compound & symmetry & functional & result \\
\hline
NiPdPt$_{2}$Si$_{4}$ & #6 & MACE-MPA-0 (machine-learned potential) & bulk modulus 171 GPa \\
AuIn$_{2}$Ni & #156 & PBEsol & formation energy per atom 0.09 eV per atom \\
Hg$_{3}$Te$_{4}$Zn & #38 & PBEsol & V/N 32.9 A^3/atom \\
Cu$_{2}$SSe$_{3}$ZnZr & #1 & rev-vdW-DF2+U & hole effective mass (harmonic mean over directions) 0.616 m₀ \\